First-principles data

r²SCAN molecular dynamics gives one impact of a neutral 25 eV F atom on Si(100)-(2×1), with one Br on each dimer atom (incident along the normal, on a line that passes 0.93 Å from Br 2.1 Å above the top and 0.70 Å from Si at the top, slab at 0 K, depths below the host's highest atom, negative above it) (remark: one trajectory, not a mean) a depth of the projectile (at 0.6 fs) of -5.36 Å, a depth of the projectile (at 4.5 fs) of -4.73 Å, a depth of the projectile (at 8.4 fs) of -4.10 Å, a depth of the projectile (at 12.3 fs) of -3.47 Å, a depth of the projectile (at 16.6 fs) of -2.86 Å and a depth of the projectile (at 21.6 fs) of -2.41 Å.